## FeTiAs (P$\bar{6}$2m)
DFT-r2SCAN results
density of states within about 0.2 eV of the Fermi level: 0.742 states/eV per atom

## NiCo$_{4}$Ir (P3m1)
DFT-r2SCAN results
density of states within about 0.2 eV of the Fermi level: 0.836 states/eV per atom
spin polarisation near the Fermi level: -53.78 %
largest spin moment on one atom: 2.034 μB

## HfScLu$_{3}$N$_{4}$ (Cm), +4.5% [010]/[100] shear strain
DFT-r2SCAN results
density of states within about 0.2 eV of the Fermi level: 0.314 states/eV per atom
energy relative to the unstrained cell: 9.529 meV/atom
shear stress: 4.759 GPa

## Cu$_{6}$AgNi (Pmm2)
SG4 results
density of states within about 0.2 eV of the Fermi level: 0.407 states/eV per atom